gaseous WO2(NH2)⁺, singlet, cation of: amidodioxotungsten | ωB97X-D3(BJ) | W–O distance (center to ligand): 1.676 Å | W–N distance: 1.890 Å | N-W-O bond angle: 106 deg | angle subtended at W by two O atoms: 108 deg
the first intermediate in the aqueous cleavage of the W-O bond of WO2(OH)-OWO2OH (a cluster model of WO3) by H2SO4, 3 further explicit waters, etchant at 1 mol/L, its parts already together, a path on which the metal first binds the new group; at this point: with the bond whole and a new group other than water on the metal | B3LYP-D4/C-PCM | W–O distance to the leaving group: 1.926 Å
gaseous WO2H⁺, singlet, cation of: hydridodioxotungsten | ωB97X-D3(BJ) | W–O distance (center to ligand): 1.659 Å | W–H distance: 1.686 Å | H-W-O bond angle: 96 deg | angle subtended at W by two O atoms: 103 deg
gaseous W(O)H2⁻, doublet, anion of: dihydridooxotungsten | ωB97X-D3(BJ) (remark: a ground state's spin is unsure) | W–O distance: 1.696 Å | W–H distance (center to ligand): 1.780 Å | angle subtended at W by two H atoms: 133 deg | H-W-O bond angle: 114 deg
gaseous WO2(NEtMe)2⁺, doublet, cation of: bis(ethylmethylamido)dioxotungsten | ωB97X-D3(BJ) | W–O distance (center to ligand): 1.699 Å | distance from the W centre to the nearest ligand N atom: 1.919 Å | longest W–N distance from the central atom to a ligand: 2.090 Å | angle subtended at W by two N atoms: 107 deg | smallest angle between W–N and W–O bonds at the same W atom: 104 deg | ∠(N–W–O)_max: 114 deg
gaseous WOF4(py), py: pyridine | PBE0-D3(BJ) | r(W-O) between the central atom and the ligand: 1.678 Å | r(W-F) between the central atom and the ligand: 1.860 Å | r(W-N) between the central atom and the ligand: 2.401 Å | IAO partial charge of the central W atom: 2.24 e | q(W) of the central atom from Bader analysis: 3.31 e
transition state in the aqueous cleavage of the W-O bond of WO2(OH)-OWO2OH (a cluster model of WO3) by water, 3 further explicit waters, in pure water, hydrolysis; at this point: W-O breaks | B3LYP-D4/C-PCM | W–O distance to the leaving group: 2.830 Å | magnitude of the imaginary frequency ν‡: 58 cm-1
gaseous WOF, name: fluorooxotungsten | ωB97X-D3(BJ) | W–O distance: 1.692 Å | W–F distance: 1.901 Å | F-W-O bond angle: 145 deg
gaseous W(OH)⁺, quintet, cation of: hydroxotungsten | ωB97X-D3(BJ) | W–O distance: 1.806 Å
gaseous WO2(NH2)⁻, singlet, anion of: amidodioxotungsten | ωB97X-D3(BJ) | W–O distance (center to ligand): 1.738 Å | W–N distance: 1.982 Å | N-W-O bond angle: 121 deg | angle subtended at W by two O atoms: 118 deg
gaseous WO(NH2)⁺, triplet, cation of: amidooxotungsten | ωB97X-D3(BJ) (remark: a ground state's spin is unsure) | W–O distance: 1.654 Å | W–N distance: 1.889 Å | N-W-O bond angle: 110 deg
gaseous WO2I2⁻, doublet, anion of: diiododioxotungsten | ωB97X-D3(BJ) | W–O distance (center to ligand): 1.722 Å | W–I distance (center to ligand): 2.676 Å | angle subtended at W by two I atoms: 94 deg | smallest angle between W–I and W–O bonds at the same W atom: 111 deg | ∠(I–W–O)_max: 112 deg | angle subtended at W by two O atoms: 115 deg
gas-phase conversion of WF6 to W(OOH)F5 via protonolysis by H2O2 with release of HF | ωB97X-D3(BJ) | r_W–O (new bond in product 1): 1.94 Å | Mayer bond order of the new W-O bond in the first product: 1.40 | q_Hirshfeld(W) in product 1: 0.90 e | r_H–F (new bond in product 2): 0.93 Å | Mayer bond order of the second product's new hydrogen–fluorine bond: 0.97
gaseous WOCl4(C2H4), name: tetrachloro(ethylene)oxotungsten | ωB97X-D3(BJ) | W–O distance: 1.659 Å | W–Cl distance (center to ligand): 2.289 Å | W–C distance (center to ligand): 3.066 Å | smallest C2H4-W-Cl angle: 78 degrees | largest C2H4-W-Cl angle: 82 degrees | C2H4-W-O angle: 180 degrees